Calculated properties

hybrid DFT (HSE06) run on Sc8As3Te4S (#166), Va_Sc^0 (next to 3 As and 3 Te), supercell of 32 atoms finished: electronic density of states near the Fermi level (within about 0.4 eV) = 0.337 states/eV per atom
DFT-PBEsol run on SnHgS2 (#164), Pb_Sn, on 1 of 9 sublattice sites finished: substitution energy = 1.23 eV